* orthorhombic HfTaNb2C4 in Cmmm: MS2 calculated VBM–CBM gap 0.00 eV
* trigonal MgCdNF in P3m1, at 1.5 GPa: HSE calculated VBM–CBM gap 0.24 eV